Computed values

Crystal, Symmetry, lab value, Theory, Result
Sc4PdInGa2, #166, -, r2SCAN meta-GGA, theoretical VBM–CBM gap 0.00 eV
OsBr2F2, #65, -, r2SCAN+rVV10, occupation n_5d per Os atom 6.0; Os 5d-band center vs. VBM (occupied states) -3.05 eV; occupation n_4p per Br atom 5.1; Br 4p-band center vs. VBM (occupied states) -3.21 eV; occupation n_2p per F atom 5.5; F 2p-band center vs. VBM (occupied states) -4.55 eV
Zr2NbRu5B2, #127, -, r2SCAN meta-GGA, imaginary part of the dielectric constant due to interband transitions at 0.5 eV 20; imaginary part of the dielectric constant due to interband transitions at 0.75 eV 11; imaginary part of the dielectric constant due to interband transitions at 1 eV 15; imaginary part of the dielectric constant due to interband transitions at 1.25 eV 17; imaginary part of the dielectric constant due to interband transitions at 1.5 eV 22; imaginary part of the dielectric constant due to interband transitions at 2 eV 30
ZrCoRuIn, #216, -, r2SCAN meta-GGA, K_0 154 GPa
RbTlRuBr6, P312, -, r2SCAN+rVV10, average net Bader charge per Rb atom 0.86 e; average net Bader charge per Tl atom 0.97 e; average net Bader charge per Ru atom 0.86 e; average net Bader charge per Br atom -0.45 e
V3Ir2Ga3, #189, -, r2SCAN meta-GGA, total magnetic moment per atom 0.00 Bohr magnetons per atom
Mg2CrRh9, #123, -, r2SCAN meta-GGA, largest local spin moment inside an integration sphere 2.59 μB
HfZrMoRh, P4mm, -, r2SCAN meta-GGA, imaginary part of the dielectric constant due to interband transitions at 0.5 eV 86; imaginary part of the dielectric constant due to interband transitions at 0.75 eV 60; imaginary part of the dielectric constant due to interband transitions at 1 eV 48; imaginary part of the dielectric constant due to interband transitions at 1.25 eV 34; imaginary part of the dielectric constant due to interband transitions at 1.5 eV 29; imaginary part of the dielectric constant due to interband transitions at 2 eV 21
Ta2O5, Pmmn, Ta2O5 (phase not stated): band gap 3.9 eV, GW (G0W0@r2SCAN), theoretical VBM–CBM gap 4.19 eV
LaRh2Si2, #129, -, r2SCAN meta-GGA, electric field gradient (EFG) V_zz at lanthanum nuclei 4.65 ×10²¹ V/m²; EFG asymmetry parameter η at the La site 0.00; La quadrupolar coupling magnitude 23.2 MHz; max. NQR freq. (La) 4.96 MHz
γ-CsPbI3, Pnma, -, r2SCAN meta-GGA, non-SOC r2SCAN band gap 2.08 eV
BaCu4Al8, I4/mmm, -, r2SCAN meta-GGA, theoretical VBM–CBM gap 0.00 eV